Calculated properties

crystal & case & theory & remark & result \\
\hline
dissociation of adsorbed N$_2$H$_4$ into adsorbed NH$_2$NH and H on F-precovered Mo(110) (10.7 F atoms per nm²) & 1.12 nm² surface supercell & r2SCAN+rVV10//rev-vdW-DF2 & the same calculation in rev-vdW-DF2 missed its lab check on clean surfaces' barriers; the layer has a lower arrangement that the search missed; the layer rearranges into a higher form than its reference, and a lower one may exist & forward barrier E$_a$,fwd, referenced to the adsorbed reactant 0.90 eV; E$_a$,rev (from separately adsorbed products) 1.72 eV; ΔΔE_TS (covered − clean, each vs. gas phase) 0.02 eV \\
dissociation of adsorbed CHCHCHC into adsorbed CCHCHC and H on Rh(211) & - & RPBE//rev-vdW-DF2 & - & forward barrier E$_a$,fwd, referenced to the adsorbed reactant 0.65 eV \\
reaction Mo((CH3)3CN)2(N(CH3)2)* → Mo((CH3)3CN)(N(CH3)2)* + (CH3)3CN* on Si-terminated Mo3Si(110) & - & RPBE//rev-vdW-DF2 & - & forward barrier E$_a$,fwd, referenced to the adsorbed reactant 0.99 eV \\
elementary step CNH$_2$* → CNH* + H* at the Si/Ti-terminated (0001) surface of Ti$_5$Si$_3$ & - & rev-vdW-DF2 & this method missed its lab check; the program warned about an electronic state; the barrier may be too low, as DFT didn't follow the whole path & forward barrier E$_a$,fwd, referenced to the adsorbed reactant 0.84 eV \\
dissociation of adsorbed CH$_3$NHC into adsorbed CH$_2$NHC and H on Ir(111) & - & rev-vdW-DF2 & this method missed its lab check & forward barrier E$_a$,fwd, referenced to the adsorbed reactant 0.96 eV \\
reaction Ru(CH2CHCHCH2)(PhEt)* → Ru(CH2CHCHCH2)* + PhEt* on Ru(0001) precovered with 1.3 PhEt per nm² & 1.59 nm² cell, PhEt: ethylbenzene & rev-vdW-DF2 & this method missed its lab check on clean surfaces' barriers; an earlier saddle may be higher & forward barrier E$_a$,fwd, referenced to the adsorbed reactant 0.07 eV; transition-state energy relative to the gas-phase reactant -2.54 eV \\
CH$_2$CH* → CH$_2$* + CH* on Ni-terminated δ-Ni$_2$Si(100) (lattice parameters b < a < c) & - & r2SCAN+rVV10//rev-vdW-DF2 & the same calculation in rev-vdW-DF2 missed its lab check & forward barrier E$_a$,fwd, referenced to the adsorbed reactant 1.26 eV \\
decomposition of surface-bound Ta(CH$_3$)$_2$ to surface-bound Ta(CH$_3$) and CH$_3$ on silicon-terminated TaSi$_2$(10-12) & - & rev-vdW-DF2 & this method missed its lab check & forward barrier E$_a$,fwd, referenced to the adsorbed reactant 0.23 eV \\